DFT results

Calculations on gaseous Ru(HCOO)(CH3)(CO)2 with ωB97X-D3(BJ) yield a dipole moment of 0.59 D. Calculations on gaseous Ru(OH)2F3 with ωB97X-D3(BJ) yield a dipole moment of 2.70 D. With ωB97X-D3(BJ), we obtain for gaseous IrH(NH2)Cp a dipole moment of 2.24 D. With ωB97X-D3(BJ), we obtain for gaseous GeBrCl3 a dipole moment of 0.35 D. Calculations on gaseous Ga(CH3)2(PH2) with ωB97X-D3(BJ) yield a dipole moment of 1.58 D. With rev-vdW-DF2, we obtain for gaseous Co(C12H15Si)(cod) (C12H15Si has SMILES C[Si](C)(C)[c-]1ccc2ccccc21) (from the crystal with space group Pbca, 8 formula units per primitive cell) a dipole moment of 0.46 D and a mean Co-C bond length of 2.072 Å. Calculations on gaseous Ta(SiH3NC(CH3)3)(N(CH3)2)3(SiH3) with ωB97X-D3(BJ) yield a dipole moment of 2.22 D. With PBE0-D3(BJ), we obtain for gaseous CH3CH2NCH2 a dipole moment of 1.45 D, a HOMO energy of -7.34 eV, a calculated HOMO-LUMO gap of 6.88 eV, a zero-point energy of 254.6 kJ/mol and a standard entropy at 298 K of 297 J/(mol K). With rev-vdW-DF2, we obtain for gaseous Ho(C5H4SiMe3)3 (C5H4SiMe3 has SMILES C[Si](C)(C)c1cc[cH-]c1) (from the crystal with space group Pbca, 8 formula units per primitive cell) a dipole moment of 0.30 D and a mean Ho-C bond length of 2.676 Å. Calculations on gaseous HfC13H32N2O4, the monomer of Hf2(C7H17N2O)2(OEt)6 (C7H17N2O has SMILES CN(C)CC([O-])CN(C)C) (from the crystal with space group P-1, 2 formula units per primitive cell, hypothetical packing copied from the Ti analogue, an ordered model of a disordered crystal) with rev-vdW-DF2 yield a dipole moment of 3.20 D. Calculations on gaseous Pt(CH3)(PH2)(cod) (cod: 1,5-cyclooctadiene) with ωB97X-D3(BJ) yield a dipole moment of 5.39 D. Calculations on gaseous Ir(OOH)F5 with ωB97X-D3(BJ) (remark: spin-contaminated) yield a dipole moment of 3.82 D.